DFT results

r²SCAN run on lutetium gallium oxide LuGaO₃ (P6₃cm, #185) finished: volume = 11.8 Å3/atom
HSE06 run on Cd₃TeS₂ (Cmc2₁, #36) finished: volume = 28.4 Å3/atom
r²SCAN run on WRu2 (Cmcm) finished: volume = 14.3 Å3/atom
r²SCAN run on KBaIr (P-3m1) finished: volume = 47.4 Å3/atom
r²SCAN run on Ni7Cu2 (P-3m1) finished: volume = 10.7 Å3/atom
r²SCAN+rVV10 run on strontium hafnium arsenide SrHfAs₂ (R3̄m, #166) finished: volume = 24.3 Å3/atom
r²SCAN+U run on perovskite GdNiO₃ (Pnma, #62) finished: volume = 10.8 Å3/atom
PBEsol run on scandium germanide ScGe (Cmcm, #63) finished: volume = 18.6 Å3/atom